rocksalt ThGe | r2SCAN | interband ε2 at 0.5 eV: 39 | interband ε2 at 0.75 eV: 30 | interband ε2 at 1 eV: 28 | interband ε2 at 1.25 eV: 22 | interband ε2 at 1.5 eV: 18 | interband ε2 at 2 eV: 13
Fe3PtN (space group Pm-3m) | r2SCAN | interband ε2 at 0.5 eV: 49 | interband ε2 at 0.75 eV: 36 | interband ε2 at 1 eV: 22 | interband ε2 at 1.25 eV: 20 | interband ε2 at 1.5 eV: 22 | interband ε2 at 2 eV: 18
La2CuAl6Si4 (space group R-3m) | r2SCAN | interband ε2 at 3 eV: 19 | interband ε2 at 5 eV: 8.6
DyPd2Ge2 (space group I4/mmm) | r2SCAN | interband ε2 at 0.5 eV: 36 | interband ε2 at 0.75 eV: 34 | interband ε2 at 1 eV: 25 | interband ε2 at 1.25 eV: 18 | interband ε2 at 1.5 eV: 14 | interband ε2 at 2 eV: 9.6